Computed values

formula & symmetry & system & method & remark & result \\
\hline
Ni$_6$In$_5$Sn & R32 & sheared by +1.5% between the [0001] and [1-100] axes & LDA & - & D(E) averaged from about 0.4 eV below to about 0.4 eV above E$_F$ 0.551 states/eV per atom \\
MnNi$_2$CuN & P4/mmm & - & r2SCAN+rVV10 & not the ground state & D(E) averaged from about 0.4 eV below to about 0.4 eV above E$_F$ 0.551 states/eV per atom; spin polarization P close to the Fermi level -23.16 %; maximum local spin moment 3.310 μ_B \\